Simulation summary

trigonal USb₂O₆ (P3̄m1, no. 164); DFT (r2SCAN); density 8.063 g/cm³; mean distance to the nearest neighbour 2.125 Å; lattice constant a 3.855 Å; lattice constant c 9.243 Å; mean distance from the Sb site to its 7 nearest neighbours 2.381 Å
rhombohedral In₃Ga₄Sb₃As₄ (R3m, no. 160), -3% biaxial strain parallel to (101̄0); DFT (r2SCAN); volume 26.8 Å³ per atom
MnFeCo20Pd2 (Amm2); SevenNet-0 (machine-learned potential) (remark: without LO-TO splitting); highest zone-center phonon 321 cm⁻¹
Cs3PbSb3 (Cm); MACE-MPA-0 (machine-learned potential); bulk modulus 15 GPa
triclinic C₆H₈N₁₀O₁₀ (P1̄, no. 2), -0.5% biaxial strain parallel to (001); rVV10; energy relative to the unstrained cell 0.052 meV/atom; mean in-plane stress, positive in tension -0.175 GPa
tetragonal indium bismuthide (P4/mmm, no. 123); DFT-PBEsol (remark: doubtful); mean Fermi velocity 8.626 10⁵ m/s
monoclinic ordered In₀.₆Al₀.₄P (C2/m, no. 12), -2.4% biaxial strain parallel to (001); PET-OMat-S (machine-learned potential); volume 18.6 Å³ per atom
C13H12N2O2 (P-1), at 1 GPa; rVV10; lowest optical phonon at the zone centre (negative if imaginary) 56.36 cm⁻¹
tetragonal Fe₅B₂Si (I4/mcm, no. 140), under an applied pressure of 12 GPa; DFT-PBEsol; density of states within about 0.4 eV of the Fermi level 0.941 states/eV per atom; spin polarisation near the Fermi level -38.37 %; largest spin moment on one atom 1.707 μB
tetragonal dinickel germanide (P4/nmm, no. 129), +1% biaxial strain parallel to (001); DFT (r2SCAN); density of states within about 0.2 eV of the Fermi level 0.266 states/eV per atom; energy relative to the unstrained cell 1.847 meV/atom; mean in-plane stress, positive in tension 2.562 GPa
trigonal CoPtNiSi₆ (P3m1, no. 156); DFT-PBEsol; formation energy -0.52 eV per atom
orthorhombic ordered Cs₁.₅Na₀.₅PdH₂ (Amm2, no. 38); HSE12; theoretical band gap 1.11 eV
monoclinic Ca₂Pd₂Sn₃Pb (Cm, no. 8); DFT (r2SCAN); formation energy -0.65 eV per atom
hexagonal CsCuSe (P6₃/mmc, no. 194); PET-MAD-S 1.6 (machine-learned potential); bulk modulus 34 GPa
TiFe2Sn (P4/mmm); PBEsol+DMFT; largest lasting moment of a d shell in the paramagnet 0.154 μB; largest instantaneous moment of a d shell 1.696 μB; mass enhancement of the quasiparticles 1.512
rhombohedral Ca₂Zn₃S₃Te₂ (R3m, no. 160); DFT-PBEsol; volume 27.2 Å³ per atom
monoclinic strontium orthovanadate (C2/m, no. 12), in the Ca₃V₂O₈ lattice; hybrid DFT (HSE06); mean distance to the nearest neighbour 1.830 Å; mean distance from the Sr site to its 6 nearest neighbours 2.495 Å
triclinic C₁₀H₁₂P₂O₄ (P1̄, no. 2); HSE06+D3; volume 10.8 Å³ per atom
tetragonal BaCuPO₄ (I4̄, no. 82); hybrid DFT (HSE06) (remark: doubtful: it relaxed to a cell whose proportions differ from the given one's by over 8%); formation energy -2.32 eV per atom
orthorhombic Ru₂Ni₃ (Immm, no. 71); PET-OMat-S (machine-learned potential) (remark: without LO-TO splitting); highest zone-center phonon 248 cm⁻¹
tetragonal LaCoGe₃ (I4mm, no. 107), -2% biaxial strain parallel to (001); r²SCAN-L; density of states within about 0.2 eV of the Fermi level 0.348 states/eV per atom
tetragonal MgScAl₆ (P4/mmm, no. 123); hybrid DFT (HSE06); theoretical band gap 0.00 eV
monoclinic hafnium triselenide (P2₁/m, no. 11), -1% biaxial strain parallel to (001); DFT (r2SCAN); median energy of the optical transitions 4.381 eV
Cu8Al (I4/mmm); DFT-PBEsol; formation energy -0.09 eV per atom